Calculated properties

BaTaO2N [Pmc21] by r2SCAN meta-GGA => cell volume per atom 14.1 A^3/atom
K2V3SbO10 [Pna21, no. 33] by r²SCAN+U => cell volume per atom 15.2 A^3/atom
CdMnS2 [P3m1, no. 156], element: Mn by r²SCAN+U+V (U and V by linear response) => r2SCAN+U+V max. site moment 4.41 Bohr magnetons
ZrCuB [Pmmm, no. 47] by r2SCAN meta-GGA => ΔH_f -0.52 eV per atom
NaBiMn2O6 [R3, no. 146] by r²SCAN+rVV10 => computed VBM–CBM gap 1.68 eV
Sr3Zr3Se2S4 [P-62m, no. 189] by HSEsol => cell volume per atom 21.4 A^3/atom
NaPt3Tl2 [P63/mmc] by r²SCAN+rVV10 => calculated density 13.33 g/cm3, energy relative to competing phases 62 meV/atom, atomisation energy per atom 4.22 eV per atom, electronic density of states at the Fermi level N(E_F) 0.43 per eV per atom
PoSeS [Cm, no. 8] by r²SCAN+D4 => net magnetic moment μ 0.00 μB/atom
K2Zr(BO3)2 [R-3m, no. 166] by HSE06 hybrid DFT => net magnetic moment μ 0.00 μB/atom
CsBiO2 [C2/c, no. 15] by HSE06 hybrid DFT => computed smallest valence-to-conduction band separation at the same k-point 3.35 eV
CsTlSn2Te6 [P1] by r²SCAN+rVV10 => net magnetic moment μ 0.00 μB/atom
Cs2PdSe4 [Pmna, no. 53] by r²SCAN+rVV10 => calculated density 4.87 g/cm3, atomisation energy per atom 3.24 eV per atom
Cs4HgBi2 [R-3m] by a learned potential, at 300 K with vibrations, on a structure that the potential relaxed and DFT didn't => V(300 K) from an ML potential including phonons 55.93 A^3/atom
Hf2Zr2Zn3 [I4/mmm, no. 139] by r2SCAN meta-GGA => modulus of elasticity in shear 50 GPa, modulus of elasticity in tension 132 GPa
NaTl2IrF6 [Fm-3m, no. 225] by HSE06 under pressure (with r²SCAN's cells and pressures) => derivative of the HSE06 energy gap with respect to ln V -2.02 eV, HSE06 minimum direct gap deformation potential dE_g^dir/d ln V -2.02 eV
Hg2TeBr6 [P1] by DD-RSH-CAM with spin-orbit coupling => computed VBM–CBM gap 2.02 eV
Fe2Ir [Cmcm, no. 63] by r2SCAN meta-GGA => computed VBM–CBM gap 0.00 eV
KF3 [Im-3, no. 204], no spin by DFT (PBE) => calculated density 1.78 g/cm3, atomisation energy per atom 2.24 eV per atom, electronic density of states at the Fermi level N(E_F) 3.29 per eV per atom
YZr3N5 [Cm, no. 8] by r2SCAN meta-GGA => calculated density 5.38 g/cm3, atomisation energy per atom 6.81 eV per atom
Mn7ThO12 [Pm, no. 6] by r2SCAN meta-GGA => net magnetic moment μ 0.45 μB/atom
ScZr4NbAl2 [I4/mmm] by r2SCAN meta-GGA => ΔH_f -0.26 eV per atom
KLiHfF6 [P42/mmc, no. 131] by DFT (PBE) => cell volume per atom 15.8 A^3/atom
Ca2AlTaO6 [R-3] by HSE06 hybrid DFT => computed VBM–CBM gap 5.82 eV
Cs5MnO4 [P-1] by r2SCAN meta-GGA => ΔH_f -1.45 eV per atom
europium(III) borate [R-3c, no. 167] by r2SCAN meta-GGA => maximum magnetic moment on an individual atom 5.98 Bohr magnetons, volume magnetization μ_0M 1.11 T, lowest energy among non-FM spin configurations, referenced to FM 4 meV per magnetic atom
IrSb2 [P21/c, no. 14] by r²SCAN+rVV10 => computed smallest valence-to-conduction band separation at the same k-point 0.85 eV
Tl3BiTe3 [R3c] by r²SCAN+rVV10 => cell volume per atom 33.9 A^3/atom
AuCdAl [F-43m, no. 216] by r2SCAN meta-GGA => ΔH_f -0.22 eV per atom
Ta2NbPN [Cmcm, no. 63] by r2SCAN meta-GGA => calculated density 12.16 g/cm3, atomisation energy per atom 7.05 eV per atom, electronic density of states at the Fermi level N(E_F) 0.35 per eV per atom
PbBiCuFe2S6 [Cm, no. 8] by r²SCAN linear response, Monte Carlo => Néel point calculated by the linear-response method 692 K
lutetium oxide chloride [R-3m, no. 166] by r2SCAN meta-GGA => computed VBM–CBM gap 5.02 eV
ordered Sb2Te1.5Se1.5 [R3m, no. 160] by r²SCAN+rVV10 => cell volume per atom 30.0 A^3/atom